formula, symmetry, method, remark, hole effective mass m_h* harmonically averaged over directions [m_e]
H3PSe4, #8, TASK, -, 1.351
CdClCs2I3, #71, BEEF-vdW, doubtful, 2.738